At the r2SCAN+rVV10 level, Cs2MnCl4F2 in I4/mmm shows a total magnetic moment per atom of 0.00 μ_B/atom.
According to r2SCAN, perovskite NdCuO₃ in Pnma (remark: 4f moments left out) has a total magnetic moment per atom of 0.00 μ_B/atom.
According to PBE, orthorhombic ScPtAl in Pnma has a total magnetic moment per atom of 0.00 μ_B/atom.
At the r2SCAN level, tetragonal LaNiP in I4₁md shows a total magnetic moment per atom of 0.00 μ_B/atom.